| Crystal | Space group | Case | Functional | Remark | Result |
|---|---|---|---|---|---|
| amorphous SiO₂ with 4.1 OH groups/nm² | - | Cl atom (in Cl3Ta; bonded to Ta; accepting an H bond from O; Cl-Ta 2.37 Å) of the adsorbed product of the step O-H* + O-TaCl4* → (O)2TaCl3* + HCl (earlier: TaCl5 binds at O-H and loses Cl as HCl), adsorbed at a surface density of 0.69 × 10¹⁴ per cm² | r2SCAN ΔSCF on r2SCAN+rVV10 geometries | not checked against measurements; one small patch, and a learned potential made the glass; the surface is metastable, as it has a lower form; the product may have lower forms | Cl 2p3/2 binding energy shift relative to the average over inequivalent Cl atoms bonded to Ta in gas-phase TaCl₅ -1.11 eV; initial-state part of the Cl 2p3/2 shift (relative to Cl bonded to Ta in gaseous TaCl5, the mean over its unlike such atoms) -0.64 eV; final-state (screening) part of the Cl 2p3/2 shift (relative to Cl bonded to Ta in gaseous TaCl5, the mean over its unlike such atoms) -0.47 eV |
| isolated neutral Na–Au atom pair | - | lowest-energy state found, ratio of the interatomic potential to the unscreened nuclear repulsion | scalar-relativistic r2SCAN | not checked against measurements | V(r)/[Z₁Z₂e²/(4πε₀r)] at a separation of 2 Å -0.000159; V(r)/[Z₁Z₂e²/(4πε₀r)] at a separation of 2.2 Å -0.000366 |
| polar orthorhombic (Pca21) ZrO2 with Sc on 6.25% of the cation sites and compensating vacancies on 1.56% of the O sites | - | clamped to the polar phase's (111) plane at -1% biaxial strain, in its own lowest orientation, one quasi-random Zr30Sc2O63 cell | DFT (r2SCAN) | not checked against measurements | pseudocubic lattice parameter, shortest axis 5.058 angstrom; intermediate pseudocubic lattice parameter 5.091 angstrom; length of the longest pseudocubic cell edge 5.250 angstrom |
| the reaction Al(C2H5)3I* → Al(C2H5)3* + I* on Al-terminated Al3Ti(110) | - | - | harmonic transition-state theory on RPBE//rev-vdW-DF2 | only an estimate, as no saddle converged; a reactant or product has no intact minimum | log10 of the forward rate coefficient in s⁻¹ at 200 °C 10.4; log10 of the forward rate coefficient in s⁻¹ at 300 °C 10.9; log10 of the forward rate coefficient in s⁻¹ at 400 °C 11.3 |
| Co_Mo–V_S complex in free-standing monolayer 2H-MoS₂ | - | - | rev-vdW-DF2 | - | ground-state charge for electron chemical potential at midgap 0.00 e |
| Ni₃S₂ (nickel subsulfide) | R32, No. 155 | structure optimized with r2SCAN | DFT (r2SCAN) | - | ballistic conductance per unit area across the (0001) plane 0.389 ×10¹⁵ S/m²; ballistic conductance per unit area across the (101̄0) plane 0.398 ×10¹⁵ S/m²; ballistic conductance per unit area across the (112̄0) plane 0.400 ×10¹⁵ S/m²; ballistic conductance per unit area across the (101̄1) plane 0.414 ×10¹⁵ S/m² |
| an isolated pair of neutral B and Co atoms | - | lowest electronic state found, positive if the Co end is positive | scalar-relativistic r2SCAN | - | electric dipole moment μ(r = 1.4 Å) 1.24 D |
| a free-standing (101) film of 6 cation layers cut from rutile (P42/mnm) TiO2 | - | 2×1 cell, with 2 NH3 taken up on each face per 50 Å² cell | r2SCAN+rVV10 | not checked against measurements | cation interlayer distance d_1,2, counted from the surface and averaged over the two sides of the slab 2.373 angstrom; cation interlayer distance d_2,3, counted from the surface and averaged over the two sides of the slab 2.553 angstrom; cation interlayer distance d_3,4, counted from the surface and averaged over the two sides of the slab 2.432 angstrom |
| substitutional Al_Ti in the TiN(001)-electrode/a-HfO₂/TiN(001)-electrode stack | - | site in the electrode's interface layer (interface 1), CN(N) = 5, CN(O) = 1, 8.6×10¹³ cm⁻² | hybrid DFT (HSE06) | one site in one model; a hybrid's energy for a metal is a doubtful reference; not checked against measurements | defect formation energy with EF at the electrode's Fermi level, referenced to bulk fcc Al and hcp Ti 1.53 eV |
| vapor-phase conversion of PtCl₂(CO)₂ into PtH(SiH₃)Cl₂(CO)₂ via SiH₄ oxidative addition | - | - | transition-state theory with Eckart tunneling on ωB97M-V//ωB97X-D3(BJ) | this method missed its lab check on rates; may be far slower at low pressure | base-10 logarithm of the high-pressure-limit probability of reaction per collision at 100 °C -14.5; base-10 logarithm of the high-pressure-limit probability of reaction per collision at 200 °C -12.1; base-10 logarithm of the high-pressure-limit probability of reaction per collision at 300 °C -10.5; base-10 logarithm of the high-pressure-limit probability of reaction per collision at 400 °C -9.4 |
| dissociative electron attachment to gas-phase C₂H₄ yielding C₂H₃⁻ + H | - | parent molecule: ethylene | r2SCAN-D4//ωB97X-D3(BJ) | not checked against measurements | thermodynamic threshold energy at 0 K 4.01 eV |
| gas-phase ligand exchange between MoOCl₄ and SiH₂Cl₂ to form MoH(O)Cl₃ and SiHCl₃ | - | - | transition-state theory with Eckart tunneling on PBE0-D3(BJ)//ωB97X-D3(BJ) | not checked against measurements | log10 of the bimolecular rate constant in cm³/(molecule·s) at 100 °C (high-pressure limit) -24.1; log10 of the bimolecular rate constant in cm³/(molecule·s) at 200 °C (high-pressure limit) -22.2; log10 of the bimolecular rate constant in cm³/(molecule·s) at 300 °C (high-pressure limit) -21.0; log10 of the bimolecular rate constant in cm³/(molecule·s) at 400 °C (high-pressure limit) -20.1 |
| amorphous Si₃N₄ film surface with NH₂ and NH site densities of 4.3 and 4.3 nm⁻², respectively | - | tricarbonyl(trimethylenemethane)ruthenium adsorbed on a full inhibitor layer of butyltrihydroxysilane (bound by Si(nBu)(OH)3 + NH2* → SiC4H11O3* + NH3; 3.4 per nm²), less one molecule per cell,, 1.16 nm² periodic slab model | optB88-vdW//r2SCAN+rVV10 | not checked against measurements; one patch of a glass that a learned potential made; the reference layer relaxed to a lower form; the slab has a lower form | ΔE_ads for the molecularly adsorbed state (negative = stable) -0.95 eV |
| F at an interstitial site in amorphous In-Ga oxide (In:Ga = 1:1 at. ratio) | - | site where it relaxes to a fluoride ion in the -1 charge state, F coordinated to Ga (1.99 Å) and In (2.11 Å), Fermi level at the CBM, relative to ½F₂ | DD-PBE0 | a learned potential made the glass; not checked against measurements; one site in one model | ΔEf (charge -1) -3.40 eV |
| bare Mo(110) | - | dicarbonyl(methylcyclopentadienyl)(nitrosyl)molybdenum adsorbed on a full inhibitor layer of acetic acid (bound by AcOH → C2H3O* + O* + ½ H2; 3.9 per nm²), less one molecule per cell,, 1.54 nm² cell, gas at 10 Pa | transition-state theory on rev-vdW-DF2//r2SCAN+rVV10 | not checked against measurements; with estimated vibrations | common logarithm of the fraction of sites occupied by the intact molecule at equilibrium at 250 °C, disregarding reactions 0.0 |
| α-alumina | - | As-on-O substitution, charge state +5, off-site As (interstitial–vacancy-like), free-carrier scattering neglected, defect concentration 1×10²⁰ cm⁻³, directionally averaged | PBEsol (partly with r2SCAN force constants) + T-matrix and Boltzmann transport | the same calculation in r2SCAN missed its lab check on dopants that give free carriers; the defect's scattering is probably a little low; rough, as an atom is too loosely held to be harmonic | LTC at 300 K with the defect modelled solely by changes in interatomic force constants 21.4 W m⁻¹ K⁻¹ |
| gas-phase reaction Al(acac)I2 → Al(acac)I + I | - | acac: acetylacetonate | r2SCAN+rVV10//PBE0-D3(BJ) | not checked against measurements | heat of reaction, ΔH, at 298 K 353.1 kJ/mol |
| the gas-phase dissociative ionization e⁻ + CuCp(CO) → CuCp⁺ + CO + 2 e⁻ | - | - | r2SCAN-D4//ωB97X-D3(BJ) | not checked against measurements | thermodynamic threshold energy at 0 K 9.96 eV |
| SiBr₃N(CH₃)₂* dissociation to SiBr₂N(CH₃)₂* + Br* over Si-terminated TiSi(210) (lattice constants b < c < a) | - | - | RPBE//rev-vdW-DF2 | the saddle is mainly another motion than the bond's breaking | TS energy vs. gas-phase reactant 0.82 eV |
| O in place of one N atom 0.8 Å below the N-terminated ε-TaN(10-11) surface | - | - | rev-vdW-DF2 | this method missed its lab check on pure metals | substitution energy (O taken from gaseous H2O minus H2, N returned to gaseous NH3 minus 3/2 H2) -0.30 eV; E_segr from a like site at 4.8 Å depth to this site (negative if exothermic) -0.83 eV |
| one oxygen atom introduced into the amorphous Ta₅₀C₂₅N₂₅ structure | - | energetically most favourable site in one cell, with tantalum neighbours 1.98, 1.99 and 2.17 Å away, ZPVE omitted | RPBE on rescaled r2SCAN geometries | not checked against measurements; a learned potential made the glass | solution energy per atom at the most stable site relative to triplet O₂ gas -3.17 eV |
| aqueous cleavage of the Si-O bond of Si-OH at a corner of the cage Si4O6, whose other corners bear H (a cluster model of SiO2) by HF2⁻ | - | 3 additional explicit water molecules, 1 M etchant, associative mechanism | ωB97M-V/SMD//B3LYP-D4 | this method missed its lab check | ΔG of the reactant complex vs. separated reactants (25 °C) 13.9 kJ/mol; first transition-state free energy with respect to infinitely separated reactants (silicon–fluorine bond formation and hydrogen transfer, 25 °C) 32.4 kJ/mol; free energy of intermediate 1 (adduct) at 25 °C with respect to the separated reactants 5.2 kJ/mol; free energy of the second transition state (Si–O bond formation and hydrogen transfer) with respect to the isolated reactants at 25 °C 18.6 kJ/mol; Gibbs free energy of the second intermediate (adduct) relative to the separated reactants at 25 °C 3.9 kJ/mol; Gibbs energy ΔG at 25 °C of transition state 3 (silicon–oxygen bond cleavage accompanied by hydrogen transfer) referenced to infinitely separated reactants 18.5 kJ/mol |
| amorphous GaZnO_x (Ga/Zn = 1/2) | - | O atom (bonded to 1 Ga and 3 Zn; 3.27 Å from the defect) at an O vacancy (charge 0; the missing O was bonded to 4 Zn; nearest metals Zn at 1.5 Å, Zn at 1.5 Å, Zn at 1.8 Å, Ga at 2.9 Å and Zn at 3.0 Å) | DFT (r2SCAN) | not checked against measurements; a learned potential made the glass; with the core hole its sign may differ | initial-state O 1s core-level shift (CLS) from the mean O binding energy in the defect-free film -0.65 eV; initial-state chemical shift of the O 1s XPS binding energy from the same atom's defect-free value -0.21 eV |
| amorphous InZnO_x (In/Zn = 1/1) | - | interstitial H (charge 0; as H on metal; nearest metals Zn at 1.8 Å, Zn at 1.8 Å, In at 2.9 Å, In at 3.0 Å and Zn at 3.2 Å) | LAK on r2SCAN geometries | not checked against measurements; a learned potential made the glass; the structure isn't a minimum in HSE06; this form is never the stable one in HSE06 | standard deviation of the complete electron paramagnetic resonance line shape from hyperfine coupling to indium, gallium and hydrogen nuclei 16.7 mT; RMS field spread σB of the whole In, Ga and H EPR hyperfine pattern about its center of gravity (largest single-nucleus contribution excluded) 10.5 mT; normalized participation ratio of the spin density (~160-atom cell) 0.056 |
| the gas-phase dissociation Rh(thd)⁺ → Rh + thd⁺ (rearranged) | - | thd: 2,2,6,6-tetramethyl-3,5-heptanedionato | ωB97M-V//ωB97X-D3(BJ) | not checked against measurements; a ground state's spin is unsure; an atom's spin-orbit lowering may be too small | energy of dissociation at 0 K 2.76 eV |
| the gas-phase oxidative addition RhCp(CO) + CH3CH2I → Rh(C2H5)CpI(CO) | - | - | PW6B95-D3(BJ)//ωB97X-D3(BJ) | the same calculation in ωB97M-V missed its lab check on activation energies; backside and radical paths weren't searched | enthalpy barrier at 298 K with respect to the free reactants on the singlet potential energy surface -27.2 kJ/mol |
| ordinary Hf–O bond in the vicinity of the interface of amorphous HfO₂ on amorphous SiO₂ | - | 2.1 Å into the amorphous HfO2 from interface 1, total charge 0, reaction: among the atoms of Hf-O + H2O, a step that breaks Hf-O, Hf-O, Hf-O and O-H and forms Hf-O, Hf-O, Hf-O, Hf-O, Hf-O and O-H | r2SCAN + harmonic transition-state theory | one path at one site in one model; a more direct path may be much lower; only H's modes are counted; no tunnelling; not checked against measurements | forward H/D kinetic isotope effect at 125 °C 3.9; forward H/D kinetic isotope effect at 400 °C 2.4; kinetic isotope effect on the reverse rate constant, kH/kD, at 125 °C 3.8; kinetic isotope effect on the reverse rate constant, kH/kD, at 400 °C 2.4 |
| amorphous HfO₂ with 6.7 OH/nm² | - | reaction HfCl4 → HfCl3* + Cl* at a full inhibitor layer of bis(dimethylamino)dimethylsilane (bound by SiMe2(NMe2)2 + H* → SiC4H12N* + C2H7N; 1.7 per nm²), cell footprint 1.19 nm², gas pressure set to 10 Pa | transition-state theory on rev-vdW-DF2//r2SCAN+rVV10 | not checked against measurements; includes a rearrangement of the surface; one patch of a glass that a learned potential made; the product can fall back, so it assumes a further step that takes 1 s; with estimated vibrations | log₁₀ of the net reaction rate per surface site (s⁻¹) at 150 °C, side reactions ignored -11.5; log₁₀ of the net reaction rate per surface site (s⁻¹) at 250 °C, side reactions ignored -9.1; log₁₀ of the net reaction rate per surface site (s⁻¹) at 350 °C, side reactions ignored -7.7 |
| oxygen vacancy in 2:1:1 amorphous In-Ga-Zn oxide (In:Ga:Zn cation ratio) | - | N = 171 atoms, sample 4, EF − E_CBM = 0, with respect to ½O₂ | DFT (r2SCAN) | a learned potential made the glass; not checked against measurements; corrected for the glass's own relaxation | formation energy at the most stable site in charge state +2 1.58 eV |
| diamond (carbon) | - | Fe interstitial | hybrid DFT (HSE06) | a lower state may be missing; less sure for a partly filled d or f shell; a charge may not be stable; the host's gap may be too narrow; this method missed its lab check | double donor level (+2/+1) above Ev 0.01 eV; double donor level (+2/+1) below Ec 5.28 eV |
| clean NiAl(110) slab | - | surface Al atom (bonded to 6 Ni and 2 Al, and to F of the adsorbate; 0.2 Å above the adsorbate-free surface's top heavy atom; one of 2 alike) beside intact adsorbed SiF4, adsorbed at a surface density of 1.08 × 10¹⁴ per cm² | PBEsol ΔSCF on r2SCAN+rVV10 geometries | its lab check passed, but had no case like this; partly dissociated, with a bond stretched by over 18% | Al 2p3/2 CLS relative to the substrate component 0.59 eV |
| amorphous In-Ga-Zn-O (In:Ga:Zn = 1:3:2) | - | O atom (bonded to 1 In, 1 Ga and 1 Zn; 2.56 Å from the defect) at an O vacancy holding two H (charge 0; as two H on metals; the missing O was bonded to 1 In, 1 Ga and 2 Zn; nearest metals Zn at 1.7 Å, Ga at 1.9 Å, Zn at 2.3 Å, In at 2.4 Å and Zn at 3.5 Å) | LAK on r2SCAN geometries | such values missed their lab check; a learned potential made the glass | ¹⁷O quadrupole coupling C_Q (eQV_zz/h) 5.03 MHz |